Calculated properties

Sc4Ag2ZnCd (space group C2/m) by HSE06 → DOS within ~0.4 eV of EF 0.551 states/eV per atom
AgAl₃Cu (10-10) surface (space group P-3m1), t_film = 11.0 Å by PBEsol (remark: doubtful) → DOS within ~0.2 eV of EF 0.383 states/eV per atom